Calculated properties

| formula | space group | system | functional | result |
|---|---|---|---|---|
| ruthenium monoaluminide (RuAl) | #221 | step along [011] on the Al-terminated (100) surface, unreconstructed, one layer high, from the vicinal (5 -1 1) surface with terraces 10.5 Å wide, second lowest-energy edge termination in PBEsol at midway chemical potentials, whose least coordinated atom is Al with 4 neighbours, with 1 more Al atom per period than the crystal and its terraces would have, mean over the Al atoms with 9 neighbours within 3.09 Å | GGA-PBEsol | outward displacement from the bulk position normal to the vicinal surface -0.16 Å; average relative bond-length change Δd/d_bulk -2.0 % |
| cobalt disilicide (CoSi2) | - | densely packed, square-faceted A step on the (111) facet, CaF2-type, unreconstructed vicinal (112), 8.7 Å wide terraces terminated by a complete Si-Co-Si trilayer, monolayer-high step, lowest-energy edge (PBEsol, midpoint of the chemical potential range), 1 extra Si per period beyond the bulk and terrace composition, least coordinated atom Si (CN = 5), at the Si site with CN = 8 within 2.76 Å | GGA-PBEsol | outward displacement from the bulk position normal to the vicinal surface 0.06 Å; average relative bond-length change Δd/d_bulk 0.2 % |
| copper (Cu) | #225 | [010] step on the (100) surface, vicinal (401), 7.1 Å terraces, step height 1 ML, no reconstruction, Cu site with CN = 9 for r_cut = 3.03 Å | GGA-PBEsol | outward displacement from the bulk position normal to the vicinal surface 0.03 Å; average relative bond-length change Δd/d_bulk -0.3 %; mean energy of the filled d states (EF set to zero) -2.55 eV |
| moly disilicide (MoSi2) | - | [3-31] step on the (110) surface, C11b structure, unreconstructed, one layer high, from the vicinal (3 2 -3) surface with terraces 5.6 Å wide, mean over the Si atoms with 8 neighbours within 3.13 Å | GGA-PBEsol | outward displacement from the bulk position normal to the vicinal surface -0.04 Å; average relative bond-length change Δd/d_bulk -1.1 % |
| TiN | Fm-3m | step along [011] on the (100) surface, unreconstructed, one layer high, from the vicinal (7 -1 1) surface with terraces 10.4 Å wide, second lowest-energy edge termination in PBEsol at midway chemical potentials, whose least coordinated atom is Ti with 3 neighbours, with 0.5 fewer N atoms per period than the crystal and its terraces would have, mean over the Ti atoms with 5 neighbours within 2.53 Å | GGA-PBEsol | outward displacement from the bulk position normal to the vicinal surface -0.10 Å; average relative bond-length change Δd/d_bulk -1.0 %; mean energy of the filled d states (EF set to zero) -3.45 eV |
| titanium disilicide (TiSi2) | #70 | (101) slab, C54 structure, b < a < c setting, 17.8 Å thick slab, relaxed (1×1) surface cell, cleaved at an interlayer spacing of 1.03 Å, both surfaces Si-terminated, Ti atom 1.31 Å below the topmost atom | r²SCAN | outward relaxation relative to the bulk-terminated position -0.05 Å; in-plane displacement from the bulk position 0.03 Å; net Bader charge 1.20 e; d_min(Ti-Si) 2.449 Å |
| nickel monoaluminide (NiAl) | #221 | (111) slab, Ni atom 0.84 Å below the topmost atom on the Al-terminated side of a relaxed 16.5 Å thick (1×1) slab, other side Ni-terminated, cleaved between planes 0.83 Å apart | r²SCAN | outward relaxation relative to the bulk-terminated position -0.06 Å; in-plane displacement from the bulk position 0.00 Å; net Bader charge -2.35 e; d_min(Ni-Al) 2.416 Å |
| Ru | P63/mmc | step along [-12-10] on the (10-10) surface, unreconstructed, terrace ending in a close pair of planes, one layer high, from the vicinal (20-21) surface with terraces 8.5 Å wide, lowest-energy edge termination in PBEsol, whose least coordinated atom is Ru with 8 neighbours, for the Ru atom with 9 neighbours within 3.15 Å | GGA-PBEsol | outward displacement from the bulk position normal to the vicinal surface -0.05 Å; average relative bond-length change Δd/d_bulk -0.9 %; mean energy of the filled d states (EF set to zero) -2.77 eV |
| elemental silver (Ag) | #225 | [001] step on the (110) surface, vicinal (650), 15.8 Å terraces, step height 1 ML, no reconstruction, Ag site with CN = 9 for r_cut = 3.44 Å | GGA-PBEsol | outward displacement from the bulk position normal to the vicinal surface -0.01 Å; average relative bond-length change Δd/d_bulk -0.6 %; mean energy of the filled d states (EF set to zero) -4.15 eV |
| Al | Fm-3m | A step (close-packed, with a square microfacet) on the (111) surface, unreconstructed, one layer high, from the vicinal (557) surface with terraces 13.9 Å wide, mean over the Al atoms with 9 neighbours within 3.41 Å | GGA-PBEsol | outward displacement from the bulk position normal to the vicinal surface 0.01 Å; average relative bond-length change Δd/d_bulk -0.2 % |
| nickel disilicide (NiSi2) | - | densely packed, square-faceted A step on the (111) facet, cubic fluorite, unreconstructed, terrace termination: full Si-Ni-Si layer, step height: one layer, vicinal plane: (335), terrace width: 12.1 Å, edge: second lowest in PBEsol energy at midpoint μ, least coordinated edge atom: Si (CN 5), Si excess over bulk and terraces: 1 per period, reported atom: Si (CN 7 within 2.80 Å) | GGA-PBEsol | outward displacement from the bulk position normal to the vicinal surface 0.00 Å; average relative bond-length change Δd/d_bulk -1.2 % |
| tungsten silicide (WSi2) | - | [1-10] step on the (110) surface, C11b structure, unreconstructed, one layer high, from the vicinal (3 3 -2) surface with terraces 11.7 Å wide, lowest-energy edge termination in PBEsol at midway chemical potentials, whose least coordinated atom is Si with 5 neighbours, with 1 more Si atom per period than the crystal and its terraces would have, mean over the W atoms with 8 neighbours within 3.13 Å | GGA-PBEsol | outward displacement from the bulk position normal to the vicinal surface -0.14 Å; average relative bond-length change Δd/d_bulk -1.4 %; mean energy of the filled d states (EF set to zero) -2.42 eV |